{"formula": "wurtzite CoO(0001) with 5.7 bridging OH per nm² (a model of cobalt's native oxide)", "case": "reaction O-H* + Ru(EtCp)2 → O-Ru(EtCp)* + EtCpH (Ru(EtCp)2 = bis(ethylcyclopentadienyl)ruthenium) at a full inhibitor layer of (dimethylamino)trimethylsilane (bound by SiMe3(NMe2) + H* → SiC3H9* + C2H7N; 2.8 per nm²), less one molecule per cell,, 1.40 nm² cell", "xc": "HSE06-D3(BJ)//r2SCAN+rVV10", "remark": "not checked against measurements", "energy of the transition state with respect to the separated reactants [eV]": 2.03, "transition-state energy relative to the adsorbed state [eV]": 3.09, "ΔE‡ shift of the TS level by the inhibitor (inhibited − uninhibited, best site on each) [eV]": 0.85, "ΔE_rxn (separated reactants → adsorbed products) [eV]": 1.27, "reaction energy from the separated reactants to the separated products [eV]": 1.65}
{"formula": "hydroxylated rutile SnO2(110), with 4.7 terminal OH and 4.7 bridging OH per nm²", "case": "bis(cyclopentadienyl)ruthenium adsorbed, 1.29 nm² cell, gas at 10 Pa", "xc": "transition-state theory on optB88-vdW//r2SCAN+rVV10", "remark": "not checked against measurements; an electron probably moves on adsorption; sensitive to the slab's thickness", "log10 of the fractional coverage of physisorbed or chemisorbed intact molecules in equilibrium with the gas at 250 °C, not counting reactions": -5.1}
{"formula": "bare amorphous Al₂O₃ substrate", "case": "reaction Ru(EtCp)2 → Ru(EtCp)* + EtCp* (Ru(EtCp)2 = bis(ethylcyclopentadienyl)ruthenium) at a full inhibitor layer of aniline (bound by aniline → C6H6N* + H*; 2.7 per nm²), less one molecule per cell,, 1.11 nm² surface unit cell", "xc": "r2SCAN+rVV10", "remark": "an unconfirmed saddle; one patch of a glass that a learned potential made", "transition-state Ru–O distance (reacting atoms) [Å]": 2.09, "transition-state C–Al distance (reacting atoms) [Å]": 2.01, "d(Ru–C)_TS, shortest of 5 reacting pairs [Å]": 3.53, "reacting Ru-C distance at the transition state, longest of 5 [Å]": 4.39, "transition-state O–Al distance (reacting atoms) [Å]": 1.77}
{"formula": "clean Pt(111) surface", "case": "reaction Hf(NMe2)4 → C8H23HfN4* + H* (by C-H scission; Hf(NMe2)4 = tetrakis(dimethylamido)hafnium) at a full inhibitor layer of pyridine (bound by pyridine → C5H4N* + ½ H2; 4.2 per nm²), less one molecule per cell,, cell footprint 1.67 nm², gas pressure set to 10 Pa", "xc": "transition-state theory on r2SCAN+rVV10", "remark": "not checked against measurements; with estimated vibrations", "kB T² d ln k/dT for the reaction from the adsorbed state at 250 °C [eV]": 0.81, "log10 A (s⁻¹), reaction from the adsorbed state, 250 °C": 9.2, "log10 of the surface reaction rate constant relative to the adsorbed state, k in s⁻¹, T = 250 °C": 1.5, "log10(k_rev/s⁻¹) at 250 °C": 4.6, "log10 of the reactive sticking probability at 250 °C": -9.3}
{"formula": "clean Ru(0001) surface", "case": "bis(cyclopentadienyl)cobalt adsorbed on a full inhibitor layer of acetylacetone (enol) (bound by Hacac → C5H7O2* + ½ H2; 2.5 per nm²), less one molecule per cell,, 1.57 nm² surface unit cell", "xc": "transition-state theory on r2SCAN+rVV10", "remark": "not checked against measurements; with estimated vibrations", "Arrhenius activation energy for molecular desorption (250 °C) [eV]": 1.00, "log10 of the pre-exponential for desorption of the adsorbed molecule without reaction, in s⁻¹, at 250 °C": 16.5, "log10 of the molecular desorption rate constant in s⁻¹ at 150 °C": 4.5, "log10 of the molecular desorption rate constant in s⁻¹ at 250 °C": 6.8, "log10 of the molecular desorption rate constant in s⁻¹ at 350 °C": 8.4}
{"formula": "TiN(111) with a complete layer of O on the next layer's N sites and H on every third O, carrying the product of O-H* + MoO₂Br₂ → O-MoO₂Br* + HBr", "case": "reaction MoO2Br* + H2 → MoHOBr(OH)*, 0.93 nm² surface unit cell", "xc": "r2SCAN+rVV10", "remark": "other bonds change too; the reference surface relaxed to a lower form", "length of the new H-O bond in the product [Å]": 0.96, "length of the new Mo-H bond in the product [Å]": 1.69}
{"formula": "W(110) surface covered by half a monolayer of oxygen on triply coordinated sites in a (2×1) pattern", "case": "reaction MoCl5 → MoCl4* + Cl* at a full inhibitor layer of aniline (bound by aniline → C6H6N* + ½ H2; 3.5 per nm²), less one molecule per cell,, 1.70 nm² surface unit cell", "xc": "optB88-vdW//r2SCAN+rVV10", "remark": "not checked against measurements; a structure isn't fully relaxed; its electronic state is in doubt", "ΔE_rxn (separated reactants → adsorbed products) [eV]": -1.96}
{"formula": "clean Cu(111) surface", "case": "trichloro(cyclopentadienyl)hafnium adsorbed on a full inhibitor layer of acetic acid (bound by AcOH → C2H3O2* + ½ H2; 6.7 per nm²), less one molecule per cell,, 1.48 nm² surface unit cell", "xc": "r2SCAN+rVV10", "remark": "the adsorbed precursor has a lower state, perhaps behind a barrier", "closest H···H contact between the adsorbed molecule and the inhibitor layer [Å]": 2.25, "elevation of the precursor's Hf above the highest non-hydrogen atom of the undisturbed layer [Å]": 2.5, "net molecular charge in the adsorbed state (Bader partitioning) [e]": 0.01}
{"formula": "Si(100)(2×1) saturated with one OH/H pair per dimer (all OH on one side of the row)", "case": "reaction O-H* + MoOCl4 → O-MoOCl3* + HCl, cell footprint 1.18 nm², gas pressure set to 10 Pa", "xc": "transition-state theory on optB88-vdW//r2SCAN+rVV10", "remark": "not checked against measurements; other bonds change too", "log10 of the rate coefficient for desorption of the gaseous product in s⁻¹ at 250 °C": 12.7}
{"formula": "amorphous HfO₂ surface with an OH density of 6.7 nm⁻²", "case": "reaction HfCl4 → HfCl3* + Cl* at a full inhibitor layer of benzoic acid (bound by PhCOOH + OH* → C7H5O2* + H2O; 5.0 per nm²), less one molecule per cell,, 1.19 nm² surface unit cell", "xc": "rev-vdW-DF2//r2SCAN+rVV10", "remark": "not checked against measurements; one patch of a glass that a learned potential made", "ΔE_rxn (separated reactants → adsorbed products) [eV]": -0.27}
{"formula": "amorphous TiO₂ surface with an OH density of 4.1 nm⁻²", "case": "reaction Ru(acac)2(CO)2 → RuC12H14O6* (in which its C bonds to the surface's O; Ru(acac)2(CO)2 = bis(acetylacetonato)dicarbonylruthenium), cell footprint 1.46 nm², gas pressure set to 10 Pa", "xc": "transition-state theory on rev-vdW-DF2//r2SCAN+rVV10", "remark": "this method missed its lab check on sticking probabilities; a lower, reacted state exists; one patch of a glass that a learned potential made; the product can fall back, so it assumes a further step that takes 1 s; with estimated vibrations", "base-10 logarithm of the per-site net rate in s⁻¹ at 150 °C, assuming no competing reactions": -15.1, "base-10 logarithm of the per-site net rate in s⁻¹ at 250 °C, assuming no competing reactions": -15.6, "base-10 logarithm of the per-site net rate in s⁻¹ at 350 °C, assuming no competing reactions": -15.9, "base-10 logarithm of the per-site net rate in s⁻¹ at 450 °C, assuming no competing reactions": -16.1}
{"formula": "clean Mo(110) surface", "case": "reaction [C6H13S]* + MoCl5 → Cl* + [C6H13S]MoCl4* at a full inhibitor layer of hexanethiol (bound by HexSH → C6H13S* + ½ H2; 5.9 per nm²), cell footprint 1.54 nm², gas pressure set to 10 Pa", "xc": "transition-state theory on optB88-vdW//r2SCAN+rVV10", "remark": "not checked against measurements; each molecule is taken to wait as the bound ion; from a constrained structure, not a true saddle; the top may be a constrained point on the way into the layer; with estimated vibrations", "log10(k_rev/s⁻¹) at 400 °C": -2.4}
{"formula": "Si₀.₅Ge₀.₅(100)-(2×1):H (1 H per dimer atom)", "case": "reaction MoCl5 → MoCl5* (in which the surface's Si-Ge bond parts), cell footprint 1.22 nm², gas pressure set to 10 Pa", "xc": "transition-state theory on optB88-vdW//r2SCAN+rVV10", "remark": "r2SCAN+rVV10 missed its lab check on sticking probabilities; a structure isn't fully relaxed; one random arrangement of the alloy; other bonds change too; the product can fall back, so it assumes a further step that takes 1 s; with estimated vibrations", "base-10 logarithm of the per-site net rate in s⁻¹ at 150 °C, assuming no competing reactions": -8.5, "base-10 logarithm of the per-site net rate in s⁻¹ at 250 °C, assuming no competing reactions": -9.4, "base-10 logarithm of the per-site net rate in s⁻¹ at 350 °C, assuming no competing reactions": -10.0, "base-10 logarithm of the per-site net rate in s⁻¹ at 450 °C, assuming no competing reactions": -10.5}
{"formula": "hydroxylated monoclinic ZrO2(-111), with 4.5 bridging OH per nm²", "case": "MoO2Cl2 adsorbed on a full inhibitor layer of butanethiol (bound by BuSH + OH* → C4H9S* + H2O; 3.0 per nm²), 1.33 nm² cell", "xc": "ωB97M-V//r2SCAN+rVV10", "remark": "not checked against measurements", "adsorption energy for molecular (undissociated) adsorption, negative if favorable [eV]": -2.18}
{"formula": "dimerized Ge(100)-(2×1) surface saturated with one H atom per dimer atom", "case": "MoOCl4 adsorbed, 1.28 nm² surface unit cell", "xc": "r2SCAN+rVV10", "remark": "an electron probably moves on adsorption", "nearest-neighbor distance from the molecule's Mo to surface H [Å]": 2.35, "maximum relative elongation of the molecule's Mo–Cl bonds on adsorption [%]": 4}
{"formula": "dried amorphous SiO₂ with 1.4 × 10¹⁴ free OH/cm² and strained, exposed surface Si", "case": "reaction [C4H9S]* + Ru(tmm)(CO)3 → [C4H9S]Ru(tmm)(CO)2* + CO (Ru(tmm)(CO)3 = tricarbonyl(trimethylenemethane)ruthenium) at a full inhibitor layer of butanethiol (bound by BuSH → C4H9S* + H*; 0.7 per nm²), 1.45 nm² surface unit cell", "xc": "r2SCAN+rVV10", "remark": "not checked against measurements; one patch of a glass that a learned potential made; the slab has a lower form", "ΔE_rxn (separated reactants → adsorbed products) [eV]": 0.25, "reaction energy from the separated reactants to the separated products [eV]": 0.46}
{"formula": "bare Co(0001)", "case": "reaction [C4H7O]* + MoCl5 → Cl* + [C4H7O]MoCl4* at a full inhibitor layer of butanal (bound by butanal → C4H7O* + ½ H2; 6.1 per nm²), less one molecule per cell,, 1.47 nm² cell, gas at 10 Pa", "xc": "transition-state theory on rev-vdW-DF2//r2SCAN+rVV10", "remark": "not checked against measurements; from a constrained structure, not a true saddle; the adsorbed precursor is ionized, so this holds only at about one per cell; the reference layer relaxed to a lower form; the top may be a constrained point on the way into the layer; with estimated vibrations", "log10 of the surface reaction rate constant relative to the adsorbed state, k in s⁻¹, T = 400 °C": 3.6}
{"formula": "amorphous RuO₂ film on Ru(0001) bearing 3.8 OH/nm² (model of the native oxide on Ru)", "case": "reaction Ru(EtCp)2 → C14H17Ru* + H* (by C-H scission; Ru(EtCp)2 = bis(ethylcyclopentadienyl)ruthenium) at a full inhibitor layer of butylphosphonic acid (bound by BuPO3H2 + OH* → PC4H10O3* + H2O; 3.8 per nm²), less one molecule per cell,, 1.57 nm² surface unit cell", "xc": "rev-vdW-DF2//r2SCAN+rVV10", "remark": "not checked against measurements; a higher saddle may lie on the way; an unconfirmed saddle; its electronic state is in doubt; one patch of a glass that a learned potential made; the reference layer relaxed to a lower form", "energy of the transition state with respect to the separated reactants [eV]": 1.66, "transition-state energy relative to the adsorbed state [eV]": 2.44, "ΔE‡ shift of the TS level by the inhibitor (inhibited − uninhibited, best site on each) [eV]": 1.86}
{"formula": "amorphous MoO3 with 4.1 OH per nm² (a model of molybdenum's native oxide), carrying the product of O-H* + Ru(tmm)(CO)3 → O-Ru(CO)3(tmm·H)*", "case": "H2 adsorbed, 1.46 nm² surface unit cell", "xc": "transition-state theory on HSE06-D3(BJ)//r2SCAN+rVV10", "remark": "not checked against measurements; one patch of a glass that a learned potential made", "Arrhenius activation energy for molecular desorption (250 °C) [eV]": 0.13, "log10 of the molecular desorption rate constant in s⁻¹ at 150 °C": 10.9, "log10 of the molecular desorption rate constant in s⁻¹ at 250 °C": 11.2, "log10 of the molecular desorption rate constant in s⁻¹ at 350 °C": 11.4, "log10 of the molecular desorption rate constant in s⁻¹ at 450 °C": 11.5}
{"formula": "NH₂/NH-terminated amorphous Si₃N₄ (4.3 NH₂/nm², 4.3 NH/nm²)", "case": "reaction N-H* + Ir(MeCp)(chd) → N-Ir(MeCp)(chd·H)* (Ir(MeCp)(chd) = (1,3-cyclohexadiene)(methylcyclopentadienyl)iridium), 1.16 nm² surface unit cell", "xc": "ωB97M-V//r2SCAN+rVV10", "remark": "not checked against measurements; its edge-sharing tetrahedra may be unusually reactive; one patch of a glass that a learned potential made; the slab has a lower form", "reaction energy to the adsorbed products relative to the separated reactants (annealed surface) [eV]": 0.12}
{"formula": "AlN(0001), with NH2 on three in four of the top Al atoms and NH3 on the rest, carrying the product of N-H* + MoO2(acac)2 → N-MoO(OH)(acac)2*", "case": "reaction MoO(OH)(acac)2* + H2 → MoHO(OH)(acac)* + Hacac, cell footprint 1.00 nm², gas pressure set to 10 Pa", "xc": "transition-state theory on optB88-vdW//r2SCAN+rVV10", "remark": "not checked against measurements; an unconfirmed saddle; the polar slab has an unscreened field; the precursor's own reaction is doubtful; the saddle covers only part of the step; with estimated vibrations", "log10(k_rev/s⁻¹) at 250 °C": 5.9, "log10 of the reactive sticking probability at 250 °C": -10.4}
{"formula": "bare Cu(111) versus amorphous InGaZnO4 with 6.9 OH per nm²", "case": "initial uptake of methoxo(methyl)bis(methylcyclopentadienyl)hafnium with no inhibitor, precursor at 10 Pa", "xc": "transition-state theory on optB88-vdW//r2SCAN+rVV10 (no better than guessing on published processes)", "remark": "r2SCAN+rVV10 missed its lab check on sticking probabilities; first steps on ideal surfaces, not a film's selectivity; one patch of a glass that a learned potential made; the limits are for a further step that takes 1 s or no time; the slab has a lower form; this approach missed its lab check on selectivity; uptake on Cu(111) may be too high", "lower limit of log10 of the uptake-rate ratio Cu(111)/InGaZnO₄ at 150 °C": -10.3, "lower limit of log10 of the uptake-rate ratio Cu(111)/InGaZnO₄ at 250 °C": -9.7, "lower limit of log10 of the uptake-rate ratio Cu(111)/InGaZnO₄ at 350 °C": -9.3, "upper estimate of log10 of the uptake rate on Cu(111) relative to InGaZnO₄ at 150 °C": -2.1, "upper estimate of log10 of the uptake rate on Cu(111) relative to InGaZnO₄ at 250 °C": -3.1, "upper estimate of log10 of the uptake rate on Cu(111) relative to InGaZnO₄ at 350 °C": -3.7}
{"formula": "bare CoSi2(111), ending in a Si-Co-Si trilayer", "case": "MoO2Cl2 adsorbed on a full inhibitor layer of (dimethylamino)trimethylsilane (bound by SiMe3(NMe2) → SiC5H14N* + H*; 2.7 per nm²), less one molecule per cell,, 1.10 nm² cell, gas at 10 Pa", "xc": "transition-state theory on rev-vdW-DF2//r2SCAN+rVV10", "remark": "not checked against measurements; with estimated vibrations", "log10 of the fractional coverage of physisorbed or chemisorbed intact molecules in equilibrium with the gas at 400 °C, not counting reactions": 0.0}
{"formula": "pristine TiC(100)", "case": "reaction Hf(NMe2)4 → Hf(NMe2)3* + NMe2* (Hf(NMe2)4 = tetrakis(dimethylamido)hafnium), cell footprint 1.21 nm², gas pressure set to 10 Pa", "xc": "transition-state theory on r2SCAN+rVV10", "remark": "this method missed its lab check on sticking probabilities; crowded by its periodic images", "kB T² d ln k/dT for the reaction from the adsorbed state at 250 °C [eV]": 1.15, "log10 A (s⁻¹), reaction from the adsorbed state, 250 °C": 13.6, "log10 of the surface reaction rate constant relative to the adsorbed state, k in s⁻¹, T = 250 °C": 2.5, "log10(k_rev/s⁻¹) at 250 °C": 5.7, "log10 of the forward rate per site in s⁻¹ at 250 °C, ignoring the reverse reaction": 2.5}